Simulation summary

[G₀W₀@r2SCAN + r2SCAN relaxation energies] rutile GeO2 [P42/mnm], S atom occupying an O lattice site (remark: the host's gap may be too narrow; not converged with the cell's size; not checked against measurements): E(+2/+1) - E_VBM = 1.00 eV, E(+1/0) - E_VBM = 1.46 eV
[HSE06] 3C-SiC, Co atom occupying a Si lattice site, in its lowest form at each charge (remark: the spin is unsure; not checked against measurements): E(0/-1) - E_VBM = 1.31 eV, linear pressure coefficient of ε(0/-1) − E_VBM = 16 meV/GPa, rate of change with pressure of EC − ET for the (0/-1) level = -19 meV/GPa
[HSEsol] InGaZnO4 [P2/m], Ga monovacancy next to a Hf atom occupying an In lattice site, with its cations ordered, in its lowest form at each charge (remark: not checked against measurements): E(-1/-2) - E_VBM = 1.33 eV, linear pressure coefficient of ε(-1/-2) − E_VBM = -4 meV/GPa, rate of change with pressure of EC − ET for the (-1/-2) level = 27 meV/GPa
[HSE06] Sn-site vacancy in a freestanding monolayer of the 1T polytype of SnSe2 (remark: the same atoms are lower as another defect; a charge is only barely stable; such values missed their lab check): E(+2/+1) - E_VBM = 0.60 eV, E_CBM - E(+2/+1) = 0.92 eV, ε(+2/+1) − E_vac = -5.98 eV, E(+1/0) - E_VBM = 0.61 eV, E_CBM - E(+1/0) = 0.92 eV, ε(+1/0) − E_vac = -5.97 eV
[HSE06] Cu2O [Pn-3m], Ru on Cu's site (remark: spin-orbit coupling matters here, and is left out; less sure for a partly filled d or f shell): E(+1/0) - E_VBM = 0.65 eV, E_CBM - E(+1/0) = 1.39 eV, E(0/-1) - E_VBM = 1.69 eV, E_CBM - E(0/-1) = 0.34 eV
[r2SCAN] monoclinic HfO2 [P21/c], H interstitial next to a C atom occupying an O lattice site, on the O site with 3 Hf neighbours at a mean 2.08 Å, net spin 0 μB at charge +3 and 1 μB at charge +2, in a metastable form at charge +2 (remark: it has rearranged away from the named sites; one charge is never the lowest (negative U); this method missed its lab check): E(+3/+2) - E_VBM = 3.78 eV, E_CBM - E(+3/+2) = 0.80 eV
[DD-RSH-CAM] zinc-blende GaAs, O interstitial (remark: a lower state may be missing; spin-orbit coupling matters here, and is left out; this method missed its lab check): E(0/-2) - E_VBM = 1.23 eV, E_CBM - E(0/-2) = 0.34 eV
[dielectric-dependent range-separated hybrid r2SCAN] I on S's site in free-standing monolayer 1T-SnS2 (remark: depends on the cell's size; such values missed their lab check): E(0/-1) - E_VBM = 3.13 eV, E_CBM - E(0/-1) = 0.46 eV, ε(0/-1) − E_vac = -4.90 eV
[DD-r2SCAN] monoclinic ZrO2 [P21/c], F interstitial, net spin 2 μB at charge +1 and 1 μB at charge 0, in a metastable form at charge 0 (remark: the same atoms are lower as another defect; the host itself traps this carrier about as well): E(+1/0) - E_VBM = 1.08 eV, E_CBM - E(+1/0) = 4.93 eV
[DD-r2SCAN] β-Si3N4, P atom occupying a N lattice site, on the N site with 3 Si neighbours at a mean 1.73 Å, net spin 1 μB at charge +1 and 0 μB at charge 0, in a metastable form at charge 0 (remark: one charge is never the lowest (negative U)): E(+1/0) - E_VBM = 2.59 eV, E_CBM - E(+1/0) = 4.36 eV
[HSE06] alpha-Al2O3 [R-3c], Pd on Al's site, net spin 2 μB at charge -1 and 1 μB at charge -2: E(-1/-2) - E_VBM = 5.73 eV, E_CBM - E(-1/-2) = 2.39 eV
[HSE06 on r2SCAN geometries] additional tin atom in the amorphous Si3N4 matrix, mean over cells' lowest sites (remark: not checked against measurements; a learned potential made the glass; the guest binds to a flaw of the glass in some cells; charge or spin leaves the guest in some cells; an electronic state is unsure; this method may prefer other sites; a charge between them is left out, as it didn't stay on the guest): E(+4/+2) - E_VBM = 0.12 eV
[G₀W₀@r2SCAN + r2SCAN relaxation energies] Y3Al5O12 garnet, Zn interstitial (remark: a lower state may be missing; a charge may not be stable; the host's gap may be too narrow; not converged with the cell's size; not checked against measurements): E(+1/0) - E_VBM = 5.89 eV
[r2SCAN+rVV10+SOC] (CH)_Se in free-standing monolayer 2H-WSe2 (remark: a shallow level, mostly set by the cell's size; depends on the cell's size; such values missed their lab check): E(0/-1) - E_VBM = 0.39 eV, E_CBM - E(0/-1) = 1.02 eV, ε(0/-1) − E_vac = -4.69 eV
[G₀W₀@r2SCAN + r2SCAN+rVV10 relaxation energies] wurtzite CdS [P63mc], C atom occupying a Cd lattice site (remark: not converged with the cell's size; not checked against measurements): E(+2/+1) - E_VBM = 1.27 eV, E(+1/0) - E_VBM = 2.37 eV
[HSE06] cassiterite (SnO2), Mg atom occupying a Sn lattice site, in its lowest form at each charge (remark: not checked against measurements): E(-1/-2) - E_VBM = 1.20 eV, linear pressure coefficient of ε(-1/-2) − E_VBM = 0 meV/GPa, rate of change with pressure of EC − ET for the (-1/-2) level = 55 meV/GPa
[HISS] wurtzite GaN, W interstitial, net spin 1 μB at charge +5 and 0 μB at charge +4 (remark: an unsure charge correction; this method missed its lab check): E(+5/+4) - E_VBM = 0.69 eV, E_CBM - E(+5/+4) = 3.37 eV
[r2SCAN] diamond cubic Si, N interstitial next to a Sn substitutional, in its lowest form at each charge: E(+1/0) - E_VBM = 0.36 eV, linear pressure coefficient of ε(+1/0) − E_VBM = -6 meV/GPa, rate of change with pressure of EC − ET for the (+1/0) level = -12 meV/GPa
[r2SCAN+rVV10+SOC] C_O defect in a free-standing BiOCl monolayer (remark: one charge is never the lowest in HSE06 (negative U); such values missed their lab check): E(0/-1) - E_VBM = 1.58 eV, E_CBM - E(0/-1) = 1.27 eV, ε(0/-1) − E_vac = -6.16 eV, E(-1/-2) - E_VBM = 1.28 eV, E_CBM - E(-1/-2) = 1.57 eV, ε(-1/-2) − E_vac = -6.46 eV
[r2SCAN] bixbyite In2O3 [Ia-3], N atom occupying an O lattice site, in its lowest form at each charge (remark: not checked against measurements): E(0/-1) - E_VBM = 1.28 eV, linear pressure coefficient of ε(0/-1) − E_VBM = 5 meV/GPa, rate of change with pressure of EC − ET for the (0/-1) level = 28 meV/GPa
[r2SCAN with HSE06 band edges] ferroelectric LiTaO3, Ni interstitial (remark: a lower state may be missing; less sure for a partly filled d or f shell; the host's gap is unsure): E(+2/0) - E_VBM = 4.26 eV, E_CBM - E(+2/0) = 1.18 eV
[rev-vdW-DF2] Ru substituting for S in free-standing monolayer 2H-MoS2 (remark: such values missed their lab check): E(+1/0) - E_VBM = 0.15 eV, E_CBM - E(+1/0) = 1.57 eV, ε(+1/0) − E_vac = -6.01 eV, E(0/-1) - E_VBM = 1.56 eV, E_CBM - E(0/-1) = 0.17 eV, ε(0/-1) − E_vac = -4.60 eV
[r2SCAN+rVV10 with HSE06 band edges + a hydrogenic model with r2SCAN's band mass] 1T-HfS2 [P-3m1], Y on Hf's site (remark: this method missed its lab check): E(0/-1) - E_VBM = 0.03 eV, E_CBM - E(0/-1) = 1.82 eV
[DD-RSH-CAM] beta-Ga2O3, Au interstitial (remark: a lower state may be missing; spin-orbit coupling matters here, and is left out; less sure for a partly filled d or f shell; the host's gap may be too wide; this method missed its lab check): E(+3/+1) - E_VBM = 2.21 eV, E_CBM - E(+3/+1) = 3.53 eV